Calculated properties

Compound	Symmetry	Functional	Volume per atom [A^3/atom]
Mg3ZrTaN5	Cm	r2SCAN meta-GGA	10.8
Li2CrCl2F2	Fdd2, orthorhombic	r²SCAN+U	15.8
AgFe3CrSe5	Cm	r2SCAN meta-GGA	22.0
Rb2LiAgCl6 (rubidium lithium silver chloride)	I4/mmm, tetragonal	r²SCAN+rVV10	25.5
BaPdTe (barium palladium telluride)	P63mc, hexagonal	DFT (PBE)	32.1
BeB	P4/nmm	r2SCAN meta-GGA	7.9
NbVOF5	I4mm, tetragonal	r²SCAN+U	15.9
Ba2CrPaO6	P4/mbm	r2SCAN meta-GGA	14.7